Calculated properties

Q: What does one-shot HSE06 on r²SCAN+rVV10 orbitals and geometries give for a free-standing (101) film of 2 cation layers cut from tetragonal (P42/nmc) Hf0.5Zr0.5O2 (indexed on a 3.6 × 3.6 × 5.2 Å cell, Hf and Zr in alternate planes, with 4 H2O taken up on each face per 45 Å² cell) (remark: not checked against measurements; sensitive to the arrangement of H; the k-mesh can miss a band edge)?
A: The average bulk-based EA of the two surfaces is 0.64 eV.

Task: estimate the HSE06 on r²SCAN+rVV10 geometries result for a slab model of the orthorhombic Pca21 HfO2 (001) surface (free-standing, 6 cation layers) (polar axis c, 1×2 cell, with 2 × (OH⁻ added on the positive face and H⁺ added on the negative face) per 52 Å² cell) (remark: not checked against measurements; sensitive to the arrangement of H; the k-mesh can miss a band edge).
Answer: electron affinity from the bulk CBM at the positive polar surface 1.46 eV and electron affinity χ of the negatively poled surface, referenced to the bulk conduction band minimum 0.28 eV